{"formula": "polar orthorhombic (Pca21) HfO2 with Ni on 6.25% of the cation sites and compensating vacancies on 3.12% of the O sites", "case": "0 GPa, Hf30Ni2O62 quasirandom supercell, single configuration, single domain, 1-axis on the long axis, 3-axis on the polarization vector as defined from cubic fluorite", "xc": "r²SCAN+rVV10", "remark": "not checked against measurements", "elastic stiffness constant C11 [GPa]": 373, "elastic stiffness constant C22 [GPa]": 388, "elastic stiffness constant C33 [GPa]": 401, "elastic stiffness constant C23 [GPa]": 135, "elastic stiffness constant C13 [GPa]": 118, "elastic stiffness constant C12 [GPa]": 149}
{"formula": "Ca,O-codoped wurtzite Al0.67Sc0.33N with 4.17% of the cation sites occupied by Ca and 4.17% of the anion sites by O", "case": "no applied stress, one SQS realization with cell contents Al30Sc16Ca2N46O2, uniformly poled (one domain)", "xc": "r²SCAN", "remark": "not checked against measurements", "elastic stiffness constant C11 [GPa]": 295, "elastic stiffness constant C12 [GPa]": 150, "elastic stiffness constant C13 [GPa]": 129, "elastic stiffness constant C33 [GPa]": 186, "elastic stiffness constant C44 [GPa]": 102}